orthorhombic AlIr$_{2}$Mg$_{2}$(100) slab (#71), film thickness 7.8 Å
functional: HSE12s
remark: doubtful: it includes the strain energy of another functional's geometry
surface energy per unit area: 1.93 J/m²

rhombohedral NiCoIn$_{2}$Sb$_{2}$(11$\bar{2}$0) slab (#160), film thickness 4.3 Å
functional: HSE
calculated energy gap: 0.00 eV

Sn$_{3}$S$_{5}$Se, P on the S site (site 2 of 2) in a sheet, 1 out of 20
functional: HSE
cell spin magnetic moment: 1 μB
largest local magnetic moment (spin contribution): 0.326 μB

orthorhombic Al$_{2}$CoPt$_{5}$Pd (#42)
functional: PET-OMat-S (machine-learned potential)
polycrystalline shear wave velocity: 2.022 km s⁻¹
Debye temperature (elastic): 277.3 K

V3Al2C (P4132)
functional: optB86b-vdW
D(E) averaged from about 0.4 eV below to about 0.4 eV above E$_{F}$: 0.544 states/eV per atom

monoclinic HgTe (#5)
functional: GGA-PBEsol
a: 7.824 Å
b lattice parameter: 4.518 Å
lattice constant c: 10.16 Å
ρ: 9.099 g cm⁻³
avg. NN distance r$_{NN}$: 2.743 Å
average distance between Te and its 4 nearest neighbours: 2.917 Å
experiment: HgTe (F-43m): density 8.081 g/cm³ (single crystal, 290 K)

Nb6VPt (I4/mmm), (100) face, 9.1 Å thick film
functional: PET-OMAD-S (machine-learned potential)
surface energy per unit area: 2.18 J/m²

SrMg2Bi2 (P-1), Na substituting for Sr, 1 in 5
functional: r²SCAN
substitution energy E$_{sub}$: 1.56 eV

tetragonal SnCs$_{2}$Cl$_{4}$Br$_{2}$(100) slab (#139), film thickness 3.8 Å
functional: HSEsol
calculated energy gap: 3.89 eV

SnGe (P3m1), neutral Ge vacancy (site 1 of 6), 36-atom cell, Ge-rich
functional: MACE-MPA-0 (machine-learned potential)
formation energy E$_{f}$: 0.98 eV

trigonal Al$_{2}$WTi$_{3}$C$_{2}$(11$\bar{2}$0) slab (#156), film thickness 6.0 Å
functional: HSE03
calculated energy gap: 0.00 eV

LaCoGe3 (I4mm), In substituting for Ge (5-fold site), 1 in 15
functional: HSE
substitution energy E$_{sub}$: 0.71 eV